gas-phase silylation TaH3Cp2 + SiH4 → TaH3(SiH3)Cp + CpH by r²SCAN-D4//ωB97X-D3(BJ) (remark: not checked against measurements; the saddle lies below the separated products) -> ΔH‡(298 K) relative to separated reactants on the singlet surface 182.2 kJ/mol
HfZrO4 in Pc, La on Hf's site next to W on Hf's site, polar orthorhombic phase, Hf and Zr in alternate (001) planes, charge -2, spin 3/2, about C1 symmetry, nucleus: W with 6 O at 2.07 to 2.19 Å, part of the defect and with the most spin by PBEsol on HSE06 geometries (remark: transition-metal guests' couplings missed their lab check; much of the isotropic part may be the PAW potential's error; the PAW potential made test molecules' isotropic parts too large; the orbital term is left out, and may be large; the isotropic part lacks core polarization) -> isotropic component of the ¹⁸³W hyperfine interaction -69.0 MHz
CuGaP2Se6 monolayer, CuInP2S6 structure type, nonpolar reference, at the polar phase's lattice by DFT-LDA (remark: not checked against measurements) -> relative energy with respect to the polar structure 5.26 meV per 10-atom cell
bare (100)-oriented germanium surface with asymmetric dimers in a primitive (2×2) pattern, C atom (bonded to 3 H and N; one of 2 alike) of intact adsorbed HNMe2, adsorbed at a surface density of 0.78 × 10¹⁴ per cm² by r²SCAN ΔSCF on r²SCAN+rVV10 geometries (remark: not checked against measurements) -> ΔBE(C 1s) relative to C bonded to 3 H and N in HNMe2(g) -0.28 eV, initial-state part of the C 1s shift (relative to C bonded to 3 H and N in gaseous HNMe2) 1.83 eV, final-state (screening) part of the C 1s shift (relative to C bonded to 3 H and N in gaseous HNMe2) -2.11 eV